DFT results

We ran HSE06 hybrid DFT on In2Al4As5Bi in P3m1, #156 (-1.5% biaxial strain in the (0001) plane) and found that its strain perpendicular to the (0001) plane is 0.829 %.
We ran r2SCAN meta-GGA on ZrNi2Ge in P63/mmc (+1.6% biaxial strain in the (0001) plane) and found that its strain perpendicular to the (0001) plane is -1.133 %.
When AuAgPd2In2 in P3m1, #156 (+2% biaxial strain in the (0001) plane) is calculated with r2SCAN meta-GGA, the strain perpendicular to the (0001) plane is -1.421 %.
When Mo2STe3 in P3m1, #156 (+3% biaxial strain in the (0001) plane) is calculated with rev-vdW-DF2, the strain perpendicular to the (0001) plane is -1.484 %.
We ran r2SCAN meta-GGA on Sr2PtAl in R3m, #160 (+2.4% biaxial strain in the (0001) plane) and found that its strain perpendicular to the (0001) plane is -2.157 %.
We ran HSE06 hybrid DFT on MgCdZn4O6 in P3, #143 (+1.5% biaxial strain in the (0001) plane) and found that its strain perpendicular to the (0001) plane is -1.638 %.
We ran r2SCAN meta-GGA on Hg2ZnSb2 in P3m1, #156 (+0.5% biaxial strain in the (0001) plane) and found that its strain perpendicular to the (0001) plane is -0.429 %.
We ran r2SCAN meta-GGA on InSc3N4 in R3m (+3.6% biaxial strain in the (0001) plane) and found that its strain perpendicular to the (0001) plane is -2.851 %.
When Pb2In2S3Po2 in P-3m1, #164 (+2.4% biaxial strain in the (0001) plane) is calculated with r2SCAN+rVV10, the strain perpendicular to the (0001) plane is -2.515 %.
We ran r2SCAN meta-GGA on Mg2Hg4SSe5 in P3m1, #156 (-2% biaxial strain in the (0001) plane) and found that its strain perpendicular to the (0001) plane is 1.804 %.
We ran r2SCAN+D3(BJ) on In7GaSe4S4 in P3m1, #156 (+3% biaxial strain in the (0001) plane) and found that its strain perpendicular to the (0001) plane is -2.224 %.
When ZrNb3Se8 in R-3m (+1.2% biaxial strain in the (0001) plane) is calculated with r2SCAN+rVV10, the strain perpendicular to the (0001) plane is -0.556 %.
We ran r2SCAN meta-GGA on Ga3AlBSb5 in R3m (+1% biaxial strain in the (0001) plane) and found that its strain perpendicular to the (0001) plane is -0.430 %.
We ran r2SCAN+D3(BJ) on InGa3Tl4Se8 in P3m1, #156 (+1% biaxial strain in the (0001) plane) and found that its strain perpendicular to the (0001) plane is -0.799 %.
We ran r2SCAN meta-GGA on ilmenite-type manganese metagermanate (-1% biaxial strain in the (0001) plane) and found that its strain perpendicular to the (0001) plane is 0.834 %.
When Au3InBi in P3m1, #156 (+2% biaxial strain in the (0001) plane) is calculated with r2SCAN meta-GGA, the strain perpendicular to the (0001) plane is -2.452 %.
When ScGe2SbTe5 in P3m1, #156 (-1% biaxial strain in the (0001) plane) is calculated with r2SCAN+rVV10, the strain perpendicular to the (0001) plane is 0.722 %.
When BaGdS2 in R-3m (-2.4% biaxial strain in the (0001) plane) is calculated with DFT (PBEsol), the strain perpendicular to the (0001) plane is 2.153 %.
When URhIn in P-62m (+1.5% biaxial strain in the (0001) plane) is calculated with DFT (PBEsol), the strain perpendicular to the (0001) plane is -2.205 %.
We ran r2SCAN+rVV10 on HfPt2Se5Te in P3m1 (-0.75% biaxial strain in the (0001) plane) and found that its strain perpendicular to the (0001) plane is 1.099 %.
We ran r2SCAN meta-GGA on Nb3Ru4In in R-3m, #166 (-1.5% biaxial strain in the (0001) plane) and found that its strain perpendicular to the (0001) plane is 1.527 %.
We ran HSE06 hybrid DFT on LiNbO3-type magnesium titanium trioxide in R3c, #161 (+2% biaxial strain in the (0001) plane) and found that its strain perpendicular to the (0001) plane is -1.271 %.
When HfSn3S7Se in R3m (-2.4% biaxial strain in the (0001) plane) is calculated with HSE06 hybrid DFT, the strain perpendicular to the (0001) plane is 1.068 %.
When Co5Cu3 in R-3m, #166 (+2.25% biaxial strain in the (0001) plane) is calculated with DFT (PBEsol), the strain perpendicular to the (0001) plane is -1.287 %.